Simulation summary

Calculations on a neutral C monovacancy (site 1 of 2) in V8GaC4 [P-1, no. 2] (26-atom cell) with DFT-r2SCAN yield a mean outward shift of the defect site's first shell of neighbours of -0.016 Å and a largest shift of a host atom of 0.095 Å. With DFT-r2SCAN, we obtain for a neutral Si vacancy (site 2 of 2) in SnSi2Ge3 [P-4m2] (24-atom cell) a mean outward shift of the defect site's first shell of neighbours of -0.574 Å and a largest shift of a host atom of 2.224 Å.